DFT results

r2SCAN+rVV10 run on 180° ferroelectric domain wall parallel to (010) in the polar orthorhombic (Pca2_1) phase of HfO2, with the tetragonal pattern reversed and the polar layers in register, which is locally Pbca (remark: not checked against measurements) finished: domain wall energy = -38.5 mJ/m², barrier per unit wall area for the whole wall to advance one step, oxygen through the cation plane = 235.3 mJ/m², polarization difference across the wall, with oxygen crossing the cation plane = 136.1 μC/cm², interfacial expansion normal to the DW = -3 pm
RPBE on rescaled r2SCAN geometries run on CoSi (space group P2_13, No. 198), freestanding 1.24-nm-thick (110)-oriented thin film, 24 atomic planes, top and bottom surfaces Si-terminated, each truncated 0.58 Å outside the adjacent Co/Si plane (remark: not checked against measurements) finished: per-atom excess energy E_exc vs. bulk (0 K) = 0.200 eV/atom, energy relative to bulk, normalised to the nominal surface area (T = 0 K) = 1.82 J m⁻²
scalar-relativistic PBE0 run on an isolated pair of neutral O and Pb atoms, lowest electronic state found, relative to the separate atoms (remark: not checked against measurements; lacks spin-orbit coupling, which matters here) finished: pair potential V(r) at r = 0.9 Å = 126.0 eV, pair potential V(r) at r = 1 Å = 78.86 eV, pair potential V(r) at r = 1.1 Å = 48.23 eV, pair potential V(r) at r = 1.2 Å = 27.59 eV, pair potential V(r) at r = 1.3 Å = 14.33 eV, pair potential V(r) at r = 1.4 Å = 5.972 eV
r2SCAN with half a core hole run on non-crystalline In–Ga–Zn oxide with [In]:[Ga]:[Zn] = 5:1:3, O atom (of a hydroxyl; neighbours Zn at 1.96 Å (which has 4 O), In at 2.20 Å (6 O), In at 2.63 Å (6 O); H at 0.997 Å; 1.0 Å from the defect) at interstitial H (charge +1; as a hydroxyl; nearest metals Zn at 2.4 Å, In at 2.5 Å, In at 2.8 Å, In at 3.0 Å and In at 3.1 Å) (remark: such values missed their lab check; a learned potential made the glass) finished: defect-induced shift of the same atom's O K-edge onset = 1.95 eV, O K-edge XAS centroid shift vs. the same atom in the defect-free structure = 1.31 eV
HSE06 on r2SCAN geometries run on amorphous In-Ga-Zn oxide (In:Ga:Zn = 1:1:2), O atom (bonded to 1 In, 1 Ga and 1 Zn; 3.08 Å from the defect) at interstitial H (charge +1; as a hydroxyl; nearest metals Zn at 2.3 Å, Zn at 2.5 Å, Ga at 2.5 Å, In at 2.9 Å and Ga at 3.0 Å) (remark: such values missed their lab check; a learned potential made the glass) finished: electric quadrupole coupling constant C_Q of the O-17 nucleus = 6.20 MHz
DD-RSH-CAM run on 2H-MoS2 (space group P63/mmc), Mn on Mo's site (remark: this method missed its lab check on levels) finished: ZPL position for hole capture by a center of charge -2 = 1.14 eV
transition-state theory on rev-vdW-DF2//r2SCAN+rVV10 run on bare (110) face of molybdenum, reaction [C5H7O2]* + Ru(EtCp)2 → EtCp* + [C5H7O2]Ru(EtCp)* (Ru(EtCp)2 = bis(ethylcyclopentadienyl)ruthenium) at a full inhibitor layer of acetylacetone (enol) (bound by Hacac → C5H7O2* + ½ H2; 3.3 per nm²), less one molecule per cell,, 10 Pa gas pressure, 1.54 nm² cell (remark: not checked against measurements; from a constrained structure, not a true saddle; the final products' energy is unknown; the reference layer relaxed to a lower form; with estimated vibrations) finished: log10 of net reaction events per site per second at 150 °C, disregarding competing reactions = -50.7, log10 of net reaction events per site per second at 250 °C, disregarding competing reactions = -41.4, log10 of net reaction events per site per second at 350 °C, disregarding competing reactions = -34.9
harmonic transition-state theory on optB88-vdW//rev-vdW-DF2 run on the reaction Ru(dmbd)(CO)3* → Ru(CO)3* + dmbd* on Ru(0001) precovered with 7.5 H per nm², 1.59 nm² cell, dmbd: 2,3-dimethylbutadiene (remark: the same calculation in rev-vdW-DF2 missed its lab check on clean surfaces' barriers; DFT didn't follow the whole path; may be too fast, as any rise to the separated fragments isn't counted) finished: log10 of the reactive sticking coefficient at 300 °C, neglecting site blocking by the layer = 0.0
RPBE//rev-vdW-DF2 run on O-precovered Ir(111) (5.8 O per nm²) with adsorbed H2, in-plane cell area 1.03 nm² (remark: the same calculation in rev-vdW-DF2 missed its lab check on clean surfaces; a stray imaginary mode, so a lower structure may lie near; an adsorbed state may be short-lived; only a state on top of the layer, and a chemisorbed one may have been missed) finished: chemisorption or physisorption energy (negative if bound) = 0.15 eV
ωB97M-V//ωB97X-D3(BJ) run on unimolecular decomposition of WOF(g) to WF(g) and O(g) (remark: not checked against measurements) finished: BDE(0 K) = 7.63 eV
r2SCAN+rVV10 run on Sr-doped polar orthorhombic ZrO2 (Pca2₁) with Sr on 3.12% of cation sites and charge-compensating vacancies on 1.56% of O sites, -2% biaxially strained (111) film, disorder represented by a single Zr31SrO63 SQS, concerted polarization flip along the tetragonal pathway (remark: this method missed its lab check; real films switch at far lower fields) finished: intrinsic coercive field for forward switching, from the steepest slope of the energy path = 8.1 MV/cm, intrinsic coercive field from the maximum slope of the switching path, backward = 5.7 MV/cm
rev-vdW-DF2//r2SCAN+rVV10 run on F/NiAl(110) with 4.3 F atoms nm⁻² adsorbed on the originally clean surface, removal of one surface atom as Ni(g), surface area of 0.92 nm² per cell (remark: not checked against measurements; a rebuilt layer, which a real surface needn't reach; an upper bound) finished: removal energy at the easiest site found, with any ligands taken from the surface = 5.19 eV
DFT-r2SCAN run on a-InGaO (In:Ga = 1:2), Ga atom (bonded to 4 O; 3.71 Å from the defect) at an O vacancy (charge 0; the missing O was bonded to 1 In and 2 Ga; nearest metals Ga at 1.6 Å, Ga at 1.7 Å, In at 2.2 Å, In at 3.3 Å and Ga at 3.5 Å) (remark: such values missed their lab check; a learned potential made the glass) finished: quadrupole interaction constant C_Q of the ⁷¹Ga nucleus = -10.7 MHz, quadrupole asymmetry parameter η = 0.38
HSE06 ΔSCF on r2SCAN+rVV10 geometries run on bare amorphous InGaZnO4 substrate, Si atom (in C6H15O3Si; bonded to 3 O, and to O of the surface) of reacted Si(OEt)4 (split into C6H15O3Si (on O and Zn) and C2H5O (on Zn)), adsorbate coverage of 0.86 per nm² (remark: its lab check passed, but had no case like this; one small patch, and a learned potential made the glass; other products may be lower) finished: EB(Si 2p3/2) (adsorbate-free surface E_vac = 0, calibrated to one experimental line) = 108.34 eV
B2GP-PLYP-D3(BJ)//ωB97X-D3(BJ) run on gas-phase ion-pair formation e⁻ + InBr3(thf) → InBr3⁻ + THF⁺ + e⁻, thf: tetrahydrofuran (remark: not checked against measurements) finished: thermochemical threshold at 0 K = 8.08 eV
HSE06 on r2SCAN+rVV10 geometries run on Y,F-codoped polar orthorhombic Hf0.5Zr0.5O2 (Pca2₁) with Y on 6.25% of cation sites and F on 3.12% of anion sites, zero stress, single Hf15Zr15Y2O62F2 SQS, lowest-energy unconstrained switching path found, 32 f.u. reversed finished: computed VBM–CBM gap (at the transition state) = 5.76 eV